A 2D form of rhombohedral molybdenum disulfide (4 layers) was studied in PBE+D3(BJ) (remark: doubtful), where its CBM depth below vacuum equals 4.41 eV. Experimentally, MoS2 (P63/mmc) has an electron affinity of 4 eV.